Simulation summary

## Ga₃₀Au₄PtY₄Pr in P4/m
DFT-r2SCAN results
calculated density: 7.78 g/cm³
energy relative to competing phases: 37 meV/atom
density of states at the Fermi level: 0.25 per eV per atom

## Hg2TeI2 in P212121
r²SCAN+rVV10 results
total magnetic moment per atom: 0.00 μ_B/atom

## TiC8 in P6/mmm
DFT-r2SCAN results
E_form: 0.12 eV per atom

## Ti4TaS5 in P-6m2
DFT-r2SCAN results
α²F-weighted log-average phonon energy from r2SCAN: 23.6 meV
r2SCAN-calculated λ × mean-squared phonon energy: 236 meV²

## Rb2YF5 in Pnma
DFT-r2SCAN results
calculated density: 4.14 g/cm³
energy relative to competing phases: -22 meV/atom
E_coh: 4.98 eV per atom

## Ca6LaPt3 in P63mc
DFT-r2SCAN results
average volume per atom: 29.6 Å³ per atom

## Bi₄Sn₄MgY₄Li₃ in P4̄m2
r²SCAN+rVV10 results
calculated density: 7.01 g/cm³
energy relative to competing phases: 65 meV/atom
E_coh: 3.70 eV per atom
density of states at the Fermi level: 0.40 per eV per atom

## PtTe2 in P-3m1
r²SCAN+D4 results
bulk modulus: 54 GPa

## TiLaSbO₆ in P312, temperature: 300
Boltzmann equation in PET-MAD, on a structure that the potential relaxed and DFT didn't results
orientationally averaged κph at T = 300 K from the BTE with MLIP force constants: 5.46 W/m-K
κph at 300 K along the most thermally conductive direction, from the BTE using a machine learning potential (MLP): 5.78 W/m-K
lattice thermal conductivity along the least conductive direction at 300 K (BTE, machine-learned potential): 4.81 W/m-K
ratio of κL along the most conductive direction to that along the least conductive at 300 K (Boltzmann transport, ML interatomic potential): 1.20
MLIP-BTE average κ_lat at 300 K with no isotope scattering: 5.47 W/m-K
MLIP-predicted mean relative line width of the phonon modes at 300 K from the Peierls-Boltzmann equation: 1.96 %

## Hg₂Mg in I4/mmm, start: r²SCAN
G0W0 from r²SCAN results
quasiparticle renormalization factor Z at EF from G₀W₀ on top of r²SCAN: 0.76
band narrowing at EF from r2SCAN to G0W0: -1 %
occupied bandwidth from G₀W₀ on top of r²SCAN: 9.66 eV

## CaNiGa2 in Cmcm
r²SCAN+rVV10 results
calculated density: 5.59 g/cm³
energy relative to competing phases: 5 meV/atom
E_coh: 3.83 eV per atom
density of states at the Fermi level: 0.44 per eV per atom

## GaInP₂ in R3m
DFT-HSE06 results
E_form: -0.39 eV per atom